AlGa3N3As (Cm) / SevenNet-l3i5 (machine-learned potential) (remark: without LO-TO splitting) / ω_max(Γ): 573 cm-1
NiAs-type TiSe, under biaxial strain of +2% in the (11-20) plane, other dimensions fixed / HISS (remark: without LO-TO splitting) / ω_max(Γ): 273 cm-1
Ga2AlBAs4 (R3m) / DFT (PBEsol) (remark: without LO-TO splitting) / ω_max(Γ): 631 cm-1
LaYO2H2 (P-4m2) / DFT (r2SCAN) (remark: without LO-TO splitting) / ω_max(Γ): 1149 cm-1
Li2MgGeTe4 (I-4), +2% biaxial strain in the (001) plane, other dimensions held / DFT (PBEsol) (remark: without LO-TO splitting) / ω_max(Γ): 316 cm-1
ScPtNiSn (F-43m) / hybrid DFT (HSE06) (remark: without LO-TO splitting) / ω_max(Γ): 231 cm-1
BaPdBiO6 (P312) / MACE-MPA-0 (machine-learned potential) (remark: without LO-TO splitting) / ω_max(Γ): 550 cm-1
OsRuSb4 (P2/m) / PET-MAD-S 1.6 (machine-learned potential) (remark: without LO-TO splitting) / ω_max(Γ): 227 cm-1